DFT results

Within DFT-r2SCAN, tetragonal titanium tin nitride Ti4Sn2N [I4/mmm] is found to have an interband ε2 (0.5 eV) of 50, an interband ε2 (0.75 eV) of 40, an interband ε2 (1 eV) of 37, an interband ε2 (1.25 eV) of 23, an interband ε2 (1.5 eV) of 18 and an interband ε2 (2 eV) of 16.
Within DFT-r2SCAN, hexagonal yttrium ruthenium boride YRuB [P-6m2] is found to have an interband ε2 (3 eV) of 22 and an interband ε2 (5 eV) of 6.9.
tetragonal strontium platinum gallium silicide SrPt2GaSi [P4/nmm] was studied in DFT-r2SCAN, where its interband ε2 (0.5 eV) equals 46, its interband ε2 (0.75 eV) equals 53, its interband ε2 (1 eV) equals 45, its interband ε2 (1.25 eV) equals 34, its interband ε2 (1.5 eV) equals 27 and its interband ε2 (2 eV) equals 16.
Within DFT-r2SCAN, SrFe4P12 skutterudite is found to have an interband ε2 (0.5 eV) of 28, an interband ε2 (0.75 eV) of 14, an interband ε2 (1 eV) of 5.4, an interband ε2 (1.25 eV) of 3.3, an interband ε2 (1.5 eV) of 5.2 and an interband ε2 (2 eV) of 4.7.